{"compound": "alpha-cristobalite SiO₂ (101) surface carrying 4.9 × 10¹⁴ single silanols/cm²", "system": "band of the Si-O stretch of OH bonded to La and Si (mixed with the Si-O stretch of OH bonded to Si; the lower in wavenumber of 2 such; one mode per cell) at the reacting site after the step La-O-H* + HfCl4 → La-O-HfCl3* + HCl (earlier: LaCp3 binds at O-H and loses Cp as CpH, then H2O replaces the grafted group's Cp with OH, releasing CpH (twice)), 1.6 nm² cell", "method": "rev-vdW-DF2", "remark": "such values missed their lab check in r2SCAN+rVV10; the product may have lower forms", "harmonic wavenumber [cm-1]": 855}